InGa4NAs4 (No. 160), (11-20)-oriented surface, 7.8 Å film by r2SCAN+D3(BJ) → electron affinity 4.12 eV
ordered W0.8Mo0.2S1.2Te0.8, 2D slab by DFT-r2SCAN (remark: doubtful) → electron affinity 3.57 eV
PdF4 (Fdd2), (100) surface, 13.8 Å film by DFT-PBEsol → electron affinity 8.56 eV
In5P2As3 (I-4m2), (100) surface, 4.2 Å film by DFT (LDA) → electron affinity 3.87 eV
Ca2Ti3O8 (No. 12), (110)-oriented surface, 10.4 Å film by DFT-PBEsol → electron affinity 3.13 eV
ordered Mg0.25Cd0.25Hg0.5Te (No. 160), (11-20)-oriented surface, 6.9 Å film by WC → electron affinity 3.62 eV
CsLi2Sb (No. 59), (100)-oriented surface, 14.3 Å film by DFT-PBEsol → electron affinity 2.43 eV
AgAt (No. 216), (110)-oriented surface, 9.4 Å film by WC → electron affinity 4.08 eV
ordered MgS0.5Se0.5 (No. 59), (010)-oriented surface, 5.3 Å film by SCAN → electron affinity 2.51 eV
Ba4SbTe2Br (No. 139), (100)-oriented surface, 6.9 Å film by DFT (LDA) → electron affinity 2.70 eV
Li3CuCl4 (No. 160), (11-20)-oriented surface, 3.8 Å film by HLE16 → electron affinity 2.75 eV
Ti2Sn3S4Se6 (No. 8), 2D slab, 2 layers by HSE06+D3(BJ) (remark: doubtful) → electron affinity 5.36 eV
Bi2InO4F (No. 12), (010)-oriented surface, 8.5 Å film by DFT-r2SCAN → electron affinity 3.74 eV
SnAt2, Al_Sn defect in a sheet, 1 in 12 by DFT-PBEsol → electron affinity 4.00 eV
InSbS (No. 12), 2D slab, 1 layer by optB86b-vdW → electron affinity 3.71 eV
Pb5S2SeTe2 (C2/m), (010) surface, 6.5 Å film by DFT-r2SCAN → electron affinity 4.20 eV
Li2PbGeS3Se (No. 8), (010)-oriented surface, 18.4 Å film by DFT-r2SCAN → electron affinity 2.96 eV
ordered Sn0.8Ge0.2SSe (No. 8), 2D slab, 1 layer by PBEsol+D3(BJ) (remark: doubtful) → electron affinity 5.46 eV
Rb2PdF6 (No. 225), (111)-oriented surface, 14.8 Å film by r2SCAN+D3(BJ)-ATM → electron affinity 4.59 eV
NbS2Br2 (C2/m), sheet, 2 layers by HSE06+D3 → electron affinity 3.66 eV
CsO (No. 64), (110)-oriented surface, 13.3 Å film by DFT-PBEsol → electron affinity 0.81 eV
NaGaAs (No. 12), (001)-oriented surface, 14.2 Å film by DFT-r2SCAN → electron affinity 2.30 eV
FrKCl2 (No. 166), (11-20)-oriented surface, 4.7 Å film by DFT-HSE06 → electron affinity 1.19 eV
ScZrTaO6 (No. 102), (100)-oriented surface, 7.2 Å film by TM → electron affinity 4.06 eV
LaInOSe2 (No. 129), (100)-oriented surface, 4.1 Å film by HLE17 → electron affinity 4.99 eV
ordered RbCl0.2I0.8 (No. 71), (100)-oriented surface, 10.0 Å film by rMS-RPBEl → electron affinity 1.16 eV
Ag2TlAsS4 (No. 23), (010)-oriented surface, 13.6 Å film by DFT-PBEsol (remark: doubtful: the cells may differ in a second way, such as a distortion that only some of them made, so their differences needn't come from the stated change) → electron affinity 4.43 eV
YWN3 (Ama2), (100) surface, 5.6 Å film by r2SCAN+SOC → electron affinity 2.49 eV
ordered Na0.5Li0.5NbSe2 (No. 164), (10-10)-oriented surface, 6.1 Å film by DFT-PBEsol → electron affinity 4.34 eV
rutile VO2, (101)-oriented surface, 4.8 Å film by DFT-HSE06 (remark: doubtful) → electron affinity 4.84 eV
ordered Hf0.25Zr0.75S2 (No. 166), 2D slab, 2 layers by rev-vdW-DF2 → electron affinity 5.59 eV
HgInPSe (R3m), (11-20) surface, 12.6 Å film by DFT-HSE06 → electron affinity 4.41 eV